First-principles data

Th7Ir3 (P63mc) by r²SCAN → density ρ 13.18 g/cm3, formation energy with respect to competing phases -50 meV per atom, E_coh 7.00 eV atom⁻¹, Fermi-level density of states 1.06 per eV per atom
NaV2O5 (Pmmn) by r²SCAN+rVV10 → density ρ 3.62 g/cm3, formation energy with respect to competing phases -20 meV per atom, E_coh 5.76 eV atom⁻¹ [lab value: NaV2O5 (α', Pmn21): density 3.42 g/cm³ (directly measured density)]